Computed values

[DFT-LDA] Y2PtAl in P4/mmm (remark: doubtful: it includes the strain energy of another functional's geometry): energy of formation = -0.80 eV per atom